At the DD-PBE0 on HSE06 geometries level, Hf-site Sc next to Hf-site Al (Sc_Hf–Al_Hf) in monoclinic HfO2 (charge -1, spin 1/2, about C1 symmetry, nucleus: Sc with 7 O at 2.04 to 2.76 Å, part of the defect, 2.76 Å from the atom with the most spin) (remark: this charge is never the stable one) shows a net spin within the atom's Voronoi cell of 0.006 electrons.